Computed values

RPBE//rev-vdW-DF2 predicts that an adlayer of IrCp on Ir(100) (in-plane cell area 1.86 nm²) (remark: not checked against measurements) has a mean formation energy per adsorbate (3.8 per nm², against Ir(s), CH4(g) and H2(g)) of 6.14 eV, a mean formation energy per adsorbate (4.3 per nm², against Ir(s), CH4(g) and H2(g)) of 6.57 eV and a mean formation energy per adsorbate (4.8 per nm², against Ir(s), CH4(g) and H2(g)) of 6.80 eV. RPBE//rev-vdW-DF2 predicts that Ni2Al3(10-11)-Al surface carrying an atomic Cl adlayer (in-plane cell area 1.21 nm²) (remark: not checked against measurements; the surface itself rearranges; at best metastable in rev-vdW-DF2; may be far too high, as forms that rebuild the surface were set aside) has a mean formation energy per adsorbate (12.4 per nm², against Cl2(g)) of -1.46 eV. optB88-vdW//rev-vdW-DF2 predicts that η2-CuAl(001) (Al/Cu-terminated, axes b < c < a) with an OH adlayer (in-plane cell area 1.23 nm²) (remark: not checked against measurements) has a mean formation energy per adsorbate (0.8 per nm², against H2O(g) and H2(g)) of -1.57 eV. rev-vdW-DF2 gives an adlayer of Cp on Rh(100) (1.82 nm² cell) (remark: not checked against measurements; at best metastable in rev-vdW-DF2; a forced packing, past saturation) a mean formation energy per adsorbate (4.4 per nm², against CH4(g) and H2(g)) of 4.62 eV. r2SCAN+rVV10//rev-vdW-DF2 gives an adlayer of Cp on Al/Cu-terminated θ-CuAl2(101) (in-plane cell area 1.88 nm²) (remark: not checked against measurements) a mean formation energy per adsorbate (0.5 per nm², against CH4(g) and H2(g)) of 5.79 eV, a mean formation energy per adsorbate (1.1 per nm², against CH4(g) and H2(g)) of 5.81 eV, a mean formation energy per adsorbate (1.6 per nm², against CH4(g) and H2(g)) of 5.82 eV, a mean formation energy per adsorbate (2.1 per nm², against CH4(g) and H2(g)) of 5.84 eV, a mean formation energy per adsorbate (3.2 per nm², against CH4(g) and H2(g)) of 6.05 eV and a mean formation energy per adsorbate (4.3 per nm², against CH4(g) and H2(g)) of 6.20 eV. RPBE//rev-vdW-DF2 predicts that NH2 adlayer on Al-terminated D0_23 ZrAl3(110) (in-plane cell area 1.47 nm²) (remark: not checked against measurements) has a mean formation energy per adsorbate (0.7 per nm², against NH3(g) and H2(g)) of -1.15 eV, a mean formation energy per adsorbate (2.0 per nm², against NH3(g) and H2(g)) of -1.12 eV, a mean formation energy per adsorbate (4.1 per nm², against NH3(g) and H2(g)) of -0.80 eV and a mean formation energy per adsorbate (6.1 per nm², against NH3(g) and H2(g)) of -0.59 eV. optB88-vdW//rev-vdW-DF2 predicts that NiAl(100)-Al surface carrying an atomic F adlayer (in-plane cell area 1.0 nm²) (remark: not checked against measurements; may be far too high, as forms that rebuild the surface were set aside) has a mean formation energy per adsorbate (20.1 per nm², against F2(g)) of -4.44 eV. r2SCAN+rVV10//rev-vdW-DF2 predicts that an adlayer of TiCp on Si/Ti-terminated Ti5Si3(0001) (in-plane cell area 1.44 nm²) (remark: not checked against measurements; run without spin, with rev-vdW-DF2's change with spin added; the program warned about an electronic state) has a mean formation energy per adsorbate (0.7 per nm², against Ti(s), CH4(g) and H2(g)) of 3.80 eV, a mean formation energy per adsorbate (1.4 per nm², against Ti(s), CH4(g) and H2(g)) of 3.82 eV and a mean formation energy per adsorbate (2.8 per nm², against Ti(s), CH4(g) and H2(g)) of 3.90 eV.